Simulation summary

We ran r²SCAN+rVV10 on orthorhombic RaSr2Bi2 in Pnma and found that its net moment is 0.0 μB per atom.